First-principles data

Q: What does PET-MAD-S 1.6 (machine-learned potential) give for orthorhombic ordered Cd0.5Hg0.5S0.75Se0.25 [Pmm2, orthorhombic]?
A: The bulk modulus is 54 GPa.

Task: estimate the MACE-MPA-0 (machine-learned potential) result for IrCo3Si4 [R3].
Answer: bulk modulus 252 GPa

Q: What does SevenNet-0 (machine-learned potential) give for tetragonal Fe3CoPdNi [P4mm, tetragonal]?
A: The bulk modulus is 103 GPa.

Task: estimate the PET-OMat-S (machine-learned potential) result for orthorhombic ordered Al0.75In0.25P0.25As0.5Sb0.25 [Amm2, orthorhombic].
Answer: bulk modulus 65 GPa

Task: estimate the MACE-MPA-0 (machine-learned potential) result for AgInGe2O6 [R-3].
Answer: bulk modulus 75 GPa

Q: What does PET-OMAD-S (machine-learned potential) give for orthorhombic ordered In0.6Al0.4As [Imm2, orthorhombic]?
A: The bulk modulus is 58 GPa.

Task: estimate the PET-OMAD-S (machine-learned potential) result for trigonal HfNb3Al2C2 [P3m1, trigonal].
Answer: bulk modulus 152 GPa

Q: What does PBE give for Hg4ZnTe5 [I-4m2]?
A: The bulk modulus is 36 GPa.

Task: estimate the PET-OMat-S (machine-learned potential) result for monoclinic ordered Hf0.125Zr0.875C [C2/m, monoclinic].
Answer: bulk modulus 220 GPa

Task: estimate the PET-OMAD-S (machine-learned potential) result for LiCuCl2 [P3m1].
Answer: bulk modulus 40 GPa

Q: What does MACE-MPA-0 (machine-learned potential) give for Ga4AlIn3O12 [R3]?
A: The bulk modulus is 178 GPa.

Q: What does PET-MAD-S 1.6+D3(BJ) (machine-learned potential) give for monoclinic ZrSn3Se7S [Cm, monoclinic]?
A: The bulk modulus is 35 GPa.